Computed values

- CoNiGe in P-62m, (10-10) surface, 11.4 Å film: hybrid DFT (HSE06) near-Fermi-level density of states (DOS, window half-width ≈ 0.2 eV) 0.233 states/eV per atom, spin polarization around the Fermi energy -10.73 %, largest local magnetic moment (spin contribution) 1.847 μB
- Ta4Rh5, (100)-cut slab, about 8 Å thick ({110} on the underlying cubic axes), with Cu for the outermost Rh: DFT (PBEsol) near-Fermi-level density of states (DOS, window half-width ≈ 0.2 eV) 0.784 states/eV per atom
- (10-11) CaIr2O6 surface in #162, 9.9 Å film: DFT (PBEsol) near-Fermi-level density of states (DOS, window half-width ≈ 0.2 eV) 0.608 states/eV per atom, spin polarization around the Fermi energy 24.72 %, largest local magnetic moment (spin contribution) 0.635 μB
- AlB2-type TaB2 in P6/mmm, (10-11) surface, 8.3 Å film: DFT (r2SCAN) near-Fermi-level density of states (DOS, window half-width ≈ 0.2 eV) 0.211 states/eV per atom
- (11-20) WTi2VC4 surface in #160, 4.5 Å film: DFT (PBEsol) near-Fermi-level density of states (DOS, window half-width ≈ 0.2 eV) 0.633 states/eV per atom
- (110) CaLaNiCu surface in #38, 5.7 Å film: hybrid DFT (HSE06) near-Fermi-level density of states (DOS, window half-width ≈ 0.2 eV) 0.552 states/eV per atom
- (110) Pt2Pd surface in #139, 5.9 Å film: MS-B86bl near-Fermi-level density of states (DOS, window half-width ≈ 0.2 eV) 1.901 states/eV per atom
- (110) Sc4ZrRu5 surface in #123, 4.5 Å film: DFT (LDA) near-Fermi-level density of states (DOS, window half-width ≈ 0.2 eV) 1.014 states/eV per atom
- AgCu9 in #83: PBEsol+D3 near-Fermi-level density of states (DOS, window half-width ≈ 0.2 eV) 0.281 states/eV per atom
- WPt5Cu4 in #123: BEEF-vdW near-Fermi-level density of states (DOS, window half-width ≈ 0.2 eV) 0.716 states/eV per atom
- (001) Sc2Hf2N3 surface in #12, 10.8 Å film: DFT (PBEsol) near-Fermi-level density of states (DOS, window half-width ≈ 0.2 eV) 0.392 states/eV per atom
- (010) Cr2CoC surface in #62, 9.7 Å film: DFT (LDA) near-Fermi-level density of states (DOS, window half-width ≈ 0.2 eV) 1.073 states/eV per atom, spin polarization around the Fermi energy 13.05 %, largest local magnetic moment (spin contribution) 1.654 μB
- Pd3Au4 in Immm, (010) surface, 7.9 Å film: MS0 near-Fermi-level density of states (DOS, window half-width ≈ 0.2 eV) 0.752 states/eV per atom
- Ta5Nb2, (101)-cut slab, about 10 Å thick ({710} on the underlying cubic axes): hybrid DFT (HSE06) near-Fermi-level density of states (DOS, window half-width ≈ 0.2 eV) 0.785 states/eV per atom
- MgZrPd2 in P4/mmm, (110) surface, 6.8 Å film: DFT (PBEsol) near-Fermi-level density of states (DOS, window half-width ≈ 0.2 eV) 0.481 states/eV per atom
- (0001) MnNi3 surface in #194, 4.0 Å film: hybrid DFT (HSE06) (remark: doubtful) near-Fermi-level density of states (DOS, window half-width ≈ 0.2 eV) 0.180 states/eV per atom, spin polarization around the Fermi energy 18.37 %
- CsC8 (cesium graphite) in #191, (10-10) surface, 8.6 Å film: DFT (PBEsol) near-Fermi-level density of states (DOS, window half-width ≈ 0.2 eV) 0.599 states/eV per atom
- BaRh2Sb in R-3m, (10-10) surface, 3.9 Å film: r²SCAN+rVV10 (remark: doubtful: the average over energy may be far from the value at the Fermi level itself, and can even change the other way) near-Fermi-level density of states (DOS, window half-width ≈ 0.2 eV) 0.444 states/eV per atom
- MnFe3Co2 in Cmmm, (010) surface, 17.9 Å film: DFT (PBEsol) near-Fermi-level density of states (DOS, window half-width ≈ 0.2 eV) 0.971 states/eV per atom, spin polarization around the Fermi energy 27.92 %, largest local magnetic moment (spin contribution) 2.806 μB
- (100) Ce2Pd2In surface in #127, 3.8 Å film: PBEsol+SOC near-Fermi-level density of states (DOS, window half-width ≈ 0.2 eV) 3.618 states/eV per atom, largest local magnetic moment (spin contribution) 0.980 μB, max. abs. orbital moment on a single atom 0.740 μB
- (001) La3PSe2 surface in #71, 19.2 Å film: hybrid DFT (HSE06) near-Fermi-level density of states (DOS, window half-width ≈ 0.2 eV) 0.366 states/eV per atom
- (100) BaSc2As2 surface in #139, 4.4 Å film: DFT (PBEsol) near-Fermi-level density of states (DOS, window half-width ≈ 0.2 eV) 1.357 states/eV per atom
- (11-20) HfTiV2N4 surface in #160, 4.5 Å film: DFT (PBEsol) near-Fermi-level density of states (DOS, window half-width ≈ 0.2 eV) 0.661 states/eV per atom
- (100) RuCo2Ni3Al6 surface in #10, 18.1 Å film: DFT (r2SCAN) near-Fermi-level density of states (DOS, window half-width ≈ 0.2 eV) 0.376 states/eV per atom, spin polarization around the Fermi energy 14.13 %, largest local magnetic moment (spin contribution) 1.201 μB
- (110) Ba8Pt3Pd2 surface in #12, 15.3 Å film: BEEF-vdW near-Fermi-level density of states (DOS, window half-width ≈ 0.2 eV) 0.556 states/eV per atom
- Co3PtNi2 in P3m1, (11-20) surface, 5.1 Å film: DFT (r2SCAN) near-Fermi-level density of states (DOS, window half-width ≈ 0.2 eV) 0.881 states/eV per atom, spin polarization around the Fermi energy -56.68 %, largest local magnetic moment (spin contribution) 2.150 μB
- Co (cobalt) in #191, (0001) surface, 4.0 Å film: hybrid DFT (HSE06) (remark: doubtful: the run may have ended in a false, metastable or unconverged electronic or spin state) near-Fermi-level density of states (DOS, window half-width ≈ 0.2 eV) 0.221 states/eV per atom, spin polarization around the Fermi energy 13.45 %, largest local magnetic moment (spin contribution) 2.107 μB
- (110) PtAg5 surface in #123, 4.0 Å film: DFT (PBEsol) (remark: doubtful) near-Fermi-level density of states (DOS, window half-width ≈ 0.2 eV) 0.431 states/eV per atom
- ScPd7Ga2 in #139: vdW-DF near-Fermi-level density of states (DOS, window half-width ≈ 0.2 eV) 0.174 states/eV per atom
- Y5Pd4In in P4/mmm: DFT (r2SCAN) near-Fermi-level density of states (DOS, window half-width ≈ 0.2 eV) 0.547 states/eV per atom
- PdAg in P-6m2, (11-20) surface, 5.6 Å film: optB88-vdW near-Fermi-level density of states (DOS, window half-width ≈ 0.2 eV) 0.713 states/eV per atom
- Sc4Cu2ZnAl in #166: hybrid DFT (HSE06) near-Fermi-level density of states (DOS, window half-width ≈ 0.2 eV) 0.511 states/eV per atom